DFT results

We ran BEEF-vdW on Rb2NaAgTiSe4 (C222) and found that its electron effective mass is 1.48 m_e.

When IrPO4 (I41md) is calculated with DFT (PBEsol), the electron effective mass is 0.60 m_e.

We ran DFT-LDA on Ga4PAsSb2 (I-4) and found that its electron effective mass is 0.03 m_e.

We ran DFT (PBEsol) on Ga4AlBP6 (P3m1) and found that its electron effective mass is 0.24 m_e.

When Ga4Ge4TeS3 (Pm, no. 6) is calculated with r²SCAN+rVV10, the electron effective mass is 0.16 m_e.

When AsP5 (Cm) is calculated with r²SCAN+D3(BJ), the electron effective mass is 0.29 m_e.

We ran DFT-LDA on Ba2GaSbO6 (Fm-3m) and found that its electron effective mass is 0.13 m_e.

When HgInPSe (R3m) is calculated with r2SCAN meta-GGA (remark: doubtful: the gap is so narrow that the bands may be inverted), the electron effective mass is 0.03 m_e.

When LuIn3GaN5 (R3m, no. 160) is calculated with r²SCAN+rVV10, the electron effective mass is 0.10 m_e.

When AgAuSnO2 (C2/c, no. 15) is calculated with LAK, the electron effective mass is 0.46 m_e.

When InGa2B2As5 (R3m, no. 160) is calculated with HISS+SOC, the electron effective mass is 0.13 m_e.

When ordered Cd0.2Zn0.8Te (R3m, no. 160) is calculated with r2SCAN meta-GGA, the electron effective mass is 0.11 m_e.

When Li3Nb2VCo3Al3 (Imm2, no. 44) is calculated with r2SCAN meta-GGA (remark: doubtful), the electron effective mass is 0.41 m_e.

We ran EV93 on CsNaIn2Br4 (P2/m, no. 10) and found that its electron effective mass is 0.55 m_e.

We ran HLE17 on Pb2CaSnTe4 (P2/m) (remark: doubtful) and found that its electron effective mass is 0.17 m_e.

We ran HSE06 hybrid DFT on AlPOS3 (P1, no. 1) (remark: doubtful) and found that its electron effective mass is 0.87 m_e.